Calculated properties

crystal	system	method	remark	Zn 1s XPS binding energy shift (initial-state approximation) referenced to the mean of all Zn sites in the defect-free film [eV]	initial-state Zn 1s core-level binding energy shift relative to the same atom in the defect-free structure [eV]
amorphous phase of InGaZnO4 (3 K/ps quench)	Zn atom (bonded to 4 O; 3.31 Å from the defect) at an O vacancy (charge 0; the missing O was bonded to 1 In, 1 Ga and 2 Zn; nearest metals Zn at 1.4 Å, Zn at 1.7 Å, In at 2.3 Å, Ga at 2.7 Å and Ga at 3.1 Å)	r²SCAN	not checked against measurements; a learned potential made the glass; includes a lasting rearrangement of the glass; with the core hole its sign may differ	0.40	0.20